Calculations on interstitial H in amorphous InGaZnO4 of low density (5.53 g/cm³) (168-atom sample no. 6) with r²SCAN + transition-state theory (remark: a learned potential made the glass; the activation energy is too high, to judge by measurements) yield a log10 of the Arrhenius prefactor of the diffusivity in cm²/s for charge +1 between 100 and 400 °C of -2.7. Calculations on H at an interstitial site in a-In₂O₃ (simulation cell of 180 atoms, sample ID 3) with DD-PBE0 + transition-state theory with r²SCAN prefactors (remark: a learned potential made the glass; the activation energy is too high, to judge by measurements) yield a log10 of the Arrhenius prefactor of the diffusivity in cm²/s for charge +1 between 100 and 400 °C of -1.8.